Simulation summary

With DFT-PBE, we obtain for the Mg<sub>6</sub>SiSnGe (100) surface in Imm2, orthorhombic (film thickness 6.9 Å) a surface energy of 0.74 J/m².

Calculations on the (311) surface of Cu in Fm-3m (10.8 Å film) with PET-MAD-S 1.6 (machine-learned potential) yield a surface energy of 1.86 J/m². In experiments on Cu (Fm-3m), the mean surface energy is 1.78 J/m².

With DFT-PBE, we obtain for the (110) surface of PtNiSi2 in P4mm (4.6 Å film) (remark: doubtful: it includes the strain energy of another functional's geometry) a surface energy of 0.72 J/m².

Calculations on the Rb<sub>2</sub>O (10-11) surface in R-3m, rhombohedral (film thickness 18.2 Å) with DFT-PBE yield a surface energy of 0.16 J/m².

Calculations on the 1T-PdTe<sub>2</sub> (11-20) surface (film thickness 8.1 Å) with DFT (r2SCAN) (remark: doubtful: it includes the strain energy of another functional's geometry) yield a surface energy of 0.63 J/m².

With PET-OMat-S (machine-learned potential), we obtain for the CsCl-type RuSi (110) surface in Pm-3m, cubic (film thickness 8.3 Å) a surface energy of 1.56 J/m².

With optB88-vdW, we obtain for the VWSi<sub>4</sub> (010) surface in Cmmm, orthorhombic (film thickness 3.9 Å) (remark: doubtful: it includes the strain energy of another functional's geometry) a surface energy of 2.19 J/m².

With DFT-PBEsol, we obtain for the WP (11-20) surface in P-6m2, hexagonal (film thickness 8.0 Å) a surface energy of 2.66 J/m².

With PET-OMat-S (machine-learned potential), we obtain for the LaIrP (110) surface in I4<sub>1</sub>md, tetragonal (film thickness 5.8 Å) a surface energy of 1.03 J/m².

Calculations on the ordered TiSi<sub>0.5</sub>Ge<sub>0.5</sub> (010) surface in Cmmm, orthorhombic (film thickness 8.6 Å) with vdW-DF-C09 (remark: doubtful: it includes the strain energy of another functional's geometry) yield a surface energy of 1.46 J/m².

With DFT-PBEsol, we obtain for the (010) surface of Ag2Se in Cmcm (3.9 Å film) a surface energy of 0.18 J/m².

Calculations on the B31 NiSi (001) surface (film thickness 13.8 Å) with DFT-PBEsol yield a surface energy of 2.15 J/m².